Computed values

Compound; Case; Functional; Result
transition state in the aqueous cleavage of the Hf-N bond of Hf(NH2)3-NHHf(NH2)3 (a cluster model of a nitrogen-rich nitride of Hf) by water; "3 further explicit waters, in pure water, hydrolysis; at this point: Hf-N breaks"; B3LYP-D4/C-PCM; "r(Hf–N_leaving) 3.585 Å; imaginary frequency magnitude 65 cm-1"
first transition state in the aqueous cleavage of the Hf-N bond of Hf(NH2)3-NHHf(NH2)3 (a cluster model of a nitrogen-rich nitride of Hf) by HF; "3 further explicit waters, etchant at 1 mol/L, a path on which the metal first binds the new group; at this point: Hf-F forms"; B3LYP-D4/C-PCM; "r(Hf–N_leaving) 2.272 Å; imaginary frequency magnitude 80 cm-1; d(Hf–F) of the forming bond 3.320 Å; angle between the incoming and leaving groups at the reaction center 91 °"